When a Li4BaBi2(11-20) slab in R-3m (12.1 Å film) is calculated with r2SCAN+D3(BJ), the IP is 3.85 eV. When a neutral Si vacancy (next to 2 Cu and 1 Si) in Ba3Cu2Si4 in C2/m (27-atom cell, from the pure elements) is calculated with MS1 (remark: doubtful: it includes the strain energy of another functional's geometry), the ΔEf is 1.26 eV. We ran PBEsol+DMFT on the (11-20) surface of Sr2FeAuO6 in R-3 (5.6 Å film) (remark: not the ground state) and found that its largest persistent d-electron local moment in the paramagnet is 2.895 μ_B and its highest instantaneous on-site magnetic moment of the d electrons is 3.165 μ_B. When LiSeAsS in Pm is calculated with HSEsol, the calculated largest eigenvalue gap in the neighborhood of the Fermi level is 0.522 eV and the calculated HOMO-LUMO energy gap ΔEHL is 0.522 eV. We ran DFT-r2SCAN on a neutral silver-on-aluminum antisite (site 2 of 2) in Ag2Al in P-62m (27-atom cell) and found that its average displacement of first-nearest-neighbor atoms away from the defect site is 0.031 Å and its maximum atomic displacement in the host lattice is 0.074 Å. We ran DFT-HSE06 on the (010) surface of TaW4Mo in P21/m (8.9 Å film) and found that its workfunction is 4.81 eV. We ran DFT-PBEsol on a neutral palladium vacancy defect in Rh2PdSn in I4/mmm (32-atom cell, from the pure elements) and found that its ΔEf is 1.15 eV. We ran HISS on a Sr2AsCl(11-20) slab in R-3m (6.7 Å film) and found that its calculated band gap is 1.06 eV. We ran PET-MAD-S 1.6+D3(BJ) (machine-learned potential) on CsNa2Li3Bi2 in P3m1 and found that its atomic volume is 31.4 Å^3/atom. We ran DFT-HSE06 on the (010) surface of ScNb2B4 in Immm (5.0 Å film) (remark: doubtful: it includes the strain energy of another functional's geometry) and found that its γ_surf is 4.05 J/m^2. When CuIn4AlSe8 in P-42m is calculated with optB88-vdW, the incompressibility is 33 GPa. When Cs2AuBr7 in I4/mmm is calculated with DFT-PBEsol, the calculated largest eigenvalue gap in the neighborhood of the Fermi level is 1.147 eV and the calculated HOMO-LUMO energy gap ΔEHL is 1.147 eV. We ran DFT-r2SCAN on CoO8Cl2 in R-3 (remark: doubtful: it includes the strain energy of another functional's geometry) and found that its E_f is -0.15 eV per atom. When a neutral cobalt-on-vanadium antisite (next to 1 Co and 13 V) in V8Co in I4/mmm (27-atom cell, Co-rich) is calculated with DFT-PBEsol, the ΔEf is -0.63 eV. When a Mg2Pd3As2(100) slab in C2/m (9.5 Å film) is calculated with DFT-r2SCAN, the workfunction is 4.62 eV. We ran DFT-PBEsol on a (110) film of Pd3In2Sb (about 12 Å thick (on the ordered crystal's own axes)) and found that its cell length a is 5.539 Å, its b is 7.035 Å, its average distance from each atom to its closest neighbor is 2.667 Å and its vertical height h between the lowest and highest atoms is 10.39 Å. When a neutral Cu-on-Hf antisite in KCuHfS3 in Cmcm (36-atom cell, from the pure elements) is calculated with DFT-PBEsol (remark: doubtful), the ΔEf is 6.20 eV. When Sn3O4 in P2_1/c is calculated with r2SCAN+D3(BJ), the directionally averaged hole effective mass (harmonic mean) is 2.469 m_0. When HfZr9Ga6O2 in P1 (far pair) is calculated with DFT-HSE06, the density of states within about 0.4 eV of the Fermi energy is 0.419 states/eV per atom. When an iron-for-gallium substitution (site 1 of 6) in InGa6P3As4 in R3m (1 in 18) is calculated with DFT-r2SCAN, the M_tot per cell is 5 μ_B and the largest atomic spin magnetic moment is 3.606 μ_B. When CeY3Ag8In4 in Pm-3m is calculated with DFT-PBEsol, the density of states within about 0.4 eV of the Fermi energy is 0.944 states/eV per atom, the spin polarization near EF is 36.07 %, the largest atomic spin magnetic moment is 0.570 μ_B and the mixing energy relative to CeAg2In and YAg2In in the Fm-3m structure is 6.243 meV/atom. We ran DFT-HSE06 on Ti4V2C3N3 in P3m1 and found that its density of states within about 0.4 eV of the Fermi energy is 0.343 states/eV per atom. We ran DFT (LDA) on PbTi3O7 in P2_1/m (remark: doubtful: it includes the strain energy of another functional's geometry) and found that its E_f is -3.04 eV per atom. We ran r2SCAN+rVV10 on a gallium-for-cadmium substitution in Ba2CdSe3 in Pnma (1 in 8) (remark: doubtful) and found that its energy of substitution is 0.76 eV.